With r2SCAN+rVV10, we obtain for bromine atom replacing selenium in a free-standing 2H-WSe2 monolayer a lowest-energy charge state for a mid-gap Fermi level of 1 e.